Calculations on Ce2CrN3 (cerium chromium nitride) (Immm, No. 71) with DFT-r2SCAN yield a magnetic moment of 0.0 μ_B/atom.
With r2SCAN+rVV10, we obtain for SnSe3 (tin selenide) (P2, No. 3) a magnetic moment of 0.0 μ_B/atom.
With DFT-r2SCAN, we obtain for RuIrO3 (ruthenium iridium oxide) (P2/m, No. 10) a magnetic moment of 0.0 μ_B/atom.
Calculations on SrMnO2(SO4) (P21/m, No. 11) with r2SCAN+U yield a magnetic moment of 0.0 μ_B/atom.
Calculations on Be7C2N2 (I4/mmm, No. 139) with DFT-r2SCAN yield a magnetic moment of 0.0 μ_B/atom.
With DFT-r2SCAN, we obtain for intermetallic Ni2Pd5Cu4Au (P-3m1, No. 164) (remark: the magnetic order is undecided) a magnetic moment of 0.2 μ_B/atom.
Calculations on MnFeGe2 (P21) with DFT-r2SCAN yield a magnetic moment of 1.2 μ_B/atom.
With r2SCAN+rVV10, we obtain for Ti4Te5 (titanium telluride) (C2/m, No. 12) (remark: the magnetic order is undecided) a magnetic moment of 0.2 μ_B/atom.
Calculations on PbMg2O4 (lead magnesium oxide) (Pmma, No. 51) with DFT-r2SCAN yield a magnetic moment of 0.0 μ_B/atom.
Calculations on Y2ScO3N (R3m, No. 160) with DFT-r2SCAN yield a magnetic moment of 0.0 μ_B/atom.
Calculations on SrMgH4 (strontium magnesium hydride) (Cmc21, No. 36) with DFT-r2SCAN yield a magnetic moment of 0.0 μ_B/atom.
With r2SCAN+rVV10, we obtain for LaYGa2O6 (lanthanum yttrium gallium oxide) (Pmn21, No. 31) a magnetic moment of 0.0 μ_B/atom.
With DFT-r2SCAN, we obtain for KCu2Cl4F (P21/m, No. 11) a magnetic moment of 0.0 μ_B/atom.
Calculations on Bi2SbTe5 (R3m, No. 160) with r2SCAN+rVV10 yield a magnetic moment of 0.0 μ_B/atom.
Calculations on intermetallic Mn3IrAl2 (Amm2, No. 38) with DFT-r2SCAN yield a magnetic moment of 0.0 μ_B/atom.
Calculations on Lu2O3 (lutetium oxide) (Pnma, No. 62) with DFT-r2SCAN yield a magnetic moment of 0.0 μ_B/atom.